A Xe atom (bonded to Al of the surface) of reacted XeF2 (split into Xe (on Al) and 2 × F (on Al)) on bare AlN(10-10) (coverage 1.08 per nm²) was studied in HSE06 ΔSCF on r²SCAN+rVV10 geometries (remark: not checked against measurements; other products may be lower), where its core-level Xe 3d5/2 binding-energy shift (relative to Xe bonded to 2 F in gaseous XeF2) equals -4.24 eV.